DFT results

Calculations on Ca2SeH2 [P-3m1, #164] with DFT (PBEsol) (remark: without LO-TO splitting) yield a highest-frequency Γ mode without LO–TO splitting of 945 1/cm.
With DFT (PBEsol), we obtain for SiSnO4 [Cmmm, #65] (remark: without LO-TO splitting) a highest-frequency Γ mode without LO–TO splitting of 826 1/cm.